| Compound | Symmetry | Method | VB1–VB2 splitting [eV] |
|---|---|---|---|
| HfAc2N2Se2 | I4/mmm, #139 | r²SCAN | 0.00 |
| C18H20N6O10 | C2, #5 | r2SCAN+rVV10 | 0.00 |
| Pb2BO3Br | P321, #150 | r²SCAN | 0.61 |
| In3PdK3O8 | R-3m, #166 | r²SCAN | 0.00 |
| HfHgSe2 | R3m, #160 | r2SCAN+rVV10 | 1.92 |
| Ca2ZnO2Br2 | I4/mmm | r2SCAN+rVV10 | 2.00 |
| AgK3Ge4 | Pmmn, #59 | r²SCAN | 0.00 |
| UPdPbO6 | P-31c, #163 | r²SCAN | 0.46 |
| Ag2CaSiS4 | I222, #23 | r²SCAN | 1.81 |
| Zn(NO3)2 | R3 | r2SCAN+rVV10 | 0.39 |
| LiSr2AgO4 | P4/mmm | r²SCAN | 0.18 |
| SrK2CsCl5 | Immm, #71 | r2SCAN+rVV10 | 0.00 |
| SnCuYSeS2 | Cmcm, #63 | r²SCAN | 0.00 |
| CaRbPO4 | P2_1/m, #11 | r²SCAN | 0.00 |
| GaInAg2S4 | I-4, #82 | r²SCAN | 0.14 |
| SnTi2O6 | P-31m, #162 | r²SCAN | 0.35 |